{"compound": "Bi6O8S", "space_group": "R-3", "method": "hybrid DFT (HSE06)", "ΔEf [eV/atom]": -1.01}
{"compound": "Y24AgAl7O48", "space_group": "Cm", "system": "no spin", "method": "DFT (r2SCAN)", "ΔEf [eV/atom]": -3.62}
{"compound": "BeGeSb2", "space_group": "I-42d", "method": "DFT (r2SCAN)", "ΔEf [eV/atom]": 0.00}
{"compound": "LiNO3", "space_group": "R-3c", "method": "r2SCAN+rVV10", "ΔEf [eV/atom]": -1.09, "observed": "formation enthalpy = -481.6 kJ/mol (298 K)"}
{"compound": "GdCu2", "space_group": "P6/mmm", "method": "DFT (r2SCAN)", "ΔEf [eV/atom]": -0.19}
{"compound": "C14 Laves phase TaFe2", "method": "DFT (r2SCAN)", "ΔEf [eV/atom]": -0.08, "observed": "formation enthalpy = -13.8 kcal/mol (298 K)"}
{"compound": "MnRuAs4", "space_group": "P2_12_12", "method": "DFT (r2SCAN)", "ΔEf [eV/atom]": -0.35}
{"compound": "SrCd15Be8O24", "space_group": "P1", "method": "r2SCANh", "ΔEf [eV/atom]": -1.82}
{"compound": "ZrCu2P2", "space_group": "P-3m1", "method": "DFT (r2SCAN)", "ΔEf [eV/atom]": -0.78}
{"compound": "Ra2Nb5O9", "space_group": "P4/mmm", "method": "DFT (r2SCAN)", "ΔEf [eV/atom]": -2.76}
{"compound": "In2Te2Se", "space_group": "Cc", "method": "r2SCAN+rVV10", "ΔEf [eV/atom]": -0.49}
{"compound": "Ti4C2ON", "space_group": "R-3m", "method": "DFT (r2SCAN)", "ΔEf [eV/atom]": -1.72}
{"compound": "Sc6NiTe2", "space_group": "P-62m", "method": "DFT (r2SCAN)", "ΔEf [eV/atom]": -0.74}
{"compound": "Ca2AgO2Cl2", "space_group": "I4/mmm", "method": "r2SCAN+rVV10", "ΔEf [eV/atom]": -2.12}
{"compound": "Hf3Fe8Ga", "space_group": "R3m", "method": "DFT (r2SCAN)", "ΔEf [eV/atom]": -0.20}
{"compound": "ZnFeRhO4", "space_group": "Imma", "method": "hybrid DFT (HSE06)", "ΔEf [eV/atom]": -1.44}